First-principles data

We ran PBEsol on HSE06 geometries on a defect pair of a substitutional In impurity at the Hf site and a substitutional Nb impurity at the Hf site in monoclinic HfO₂ [P2₁/c] (charge +1, spin 1/2, about C1 symmetry, nucleus: Hf with 7 O at 2.04 to 2.23 Å, 2.23 Å from the atom with the most spin) (remark: the isotropic part lacks core polarization) and found that its isotropic ¹⁷⁷Hf hyperfine coupling a is -11.2 MHz and its axial ¹⁷⁷Hf hyperfine coupling b (A∥ = a + 2b) is -0.39 MHz.